CoRh<sub>6</sub>Ir in P4/mmm was studied in r²SCAN, where its volume equals 13.5 Å³ per atom. Within r²SCAN, LiCu<sub>2</sub>AsSe<sub>4</sub> in I-42m is found to have a volume of 22.2 Å³ per atom. FrB<sub>3</sub>H<sub>8</sub> in Cmcm was studied in r2SCAN+rVV10, where its volume equals 11.7 Å³ per atom. Y<sub>2</sub>MnF<sub>8</sub> in C2/m was studied in r2SCAN+U, where its volume equals 11.8 Å³ per atom. Within r²SCAN, Rh<sub>4</sub>Pd<sub>2</sub>In<sub>2</sub>C in P4/mmm is found to have a volume of 14.6 Å³ per atom. ZrCo2Zn20 in Fd-3m was studied in r²SCAN, where its volume equals 14.0 Å³ per atom. Within r²SCAN, Y<sub>3</sub>Co<sub>4</sub>B<sub>4</sub>N<sub>3</sub> in I4/mmm is found to have a volume of 10.8 Å³ per atom. Within r²SCAN, Pd<sub>4</sub>Pt<sub>7</sub>In in P-1 is found to have a volume of 15.5 Å³ per atom. Within r²SCAN, Yb<sub>2</sub>(CN<sub>2</sub>)<sub>3</sub> in R-3c is found to have a volume of 15.4 Å³ per atom. Within r²SCAN, Y<sub>3</sub>CmS<sub>6</sub> in P2<sub>1</sub>/m is found to have a volume of 23.6 Å³ per atom. Within r2SCAN+rVV10, TlPuS<sub>2</sub> in P6<sub>3</sub>/mmc is found to have a volume of 26.9 Å³ per atom. Within r²SCAN, CoIr in Pmma is found to have a volume of 12.6 Å³ per atom.